First-principles data

r²SCAN gives Zn4Sb2S (P4/mmm, no. 123) an average DOS within approximately ±0.2 eV of the Fermi level of 0.301 states/eV per atom. MS2 gives W2MoO9 (Cmmm) (remark: doubtful: it includes the strain energy of another functional's geometry) a formation energy of -2.06 eV per atom.